DFT-LDA predicts that an atomically thin sheet of rhombohedral YBr$_{3}$ (R$\bar{3}$) (4 layers thick) has an electron affinity of 3.78 eV.
hybrid DFT (HSE06) gives the (100) face of orthorhombic IrSbS (Pca2$_{1}$) (thickness t = 6.0 Å) an electron affinity of 4.33 eV.
hybrid DFT (HSE06) gives a (100) film of YInGaN3 (about 11 Å thick (on the ordered crystal's own axes)) an electron affinity of 4.00 eV.
HSE06+D3 gives an atomically thin sheet of triclinic Bi$_{3}$Sb$_{3}$S$_{4}$Te$_{5}$ (P1) (2 layers thick) (remark: doubtful) an electron affinity of 4.19 eV.
HSE12 predicts that a sheet of GeGaSbSe (P3m1) (1 layer) has an electron affinity of 3.74 eV.
hybrid DFT (HSE06) gives the (101) face of tetragonal Sr$_{2}$SbBr (I4$_{1}$/amd) (thickness t = 11.6 Å) an electron affinity of 1.55 eV.
hybrid DFT (HSE06) gives the (110) surface of AlN (P42/mnm) (16.8 Å film) an electron affinity of 2.79 eV. In the lab, AlN (P63mc) shows an electron affinity of 1.9 eV.
HISS gives an atomically thin sheet of monoclinic PdSnSe$_{4}$ (C2/m) (1-layer slab) an electron affinity of 5.05 eV.